Simulation summary

HfZr₂VN₄ (space group P4mm, tetragonal), +2% biaxial strain in the (001) plane; GGA-PBE; cell volume per atom 12 Å^3/atom
WMo₃Se₈ (space group P-6m2, hexagonal); HSE; calculated E_g (direct) 1.745 eV
PtNiSi2 (space group Pmc21); GGA-PBE; unit-cell parameter a 3.478 Å; lattice parameter b 5.855 Å; cell length c 5.407 Å; ρ 9.350 g/cc; mean nearest-neighbor separation 2.338 Å; shortest Pt–neighbor distance in the first coordination shell 2.397 Å
Ga₆PAs₅ (space group P3m1, trigonal); GGA-PBEsol; calculated E_g 0.6 eV